Simulation summary

Crystal; Space group; Case; Method; Remark; Result; observed
Ti9GeS16; P-3m1; -; r²SCAN; -; bulk modulus 58 GPa; -
Mo3Sb; Pm-3n; (100) surface plane; GGA-PBEsol; -; work function 4.23 eV; -
InSe; P-3m1; (0001) surface plane; r²SCAN; -; surface energy 0.03 J/m2; -
GeW2AsSe4; P-6; -; r²SCAN; -; net magnetic moment 0.00 μB/atom; -
CoP; P21/c; -; r²SCAN; -; "density 6.35 g/cm³; cohesive energy 4.50 eV/atom; states at Fermi level 0.335 per eV per atom"; CoP (MnP type, Pnma): density = 6.24 g/cm³
La5Sc; Cmcm; (031) surface plane; LDA; -; work function 3.27 eV; -
Sc3CrC3; Cmcm; -; r²SCAN; the magnetic order is undecided; net magnetic moment 0.08 μB/atom; -
TiNb7N12; Pm; -; r²SCAN; -; formation energy -1.15 eV/atom; -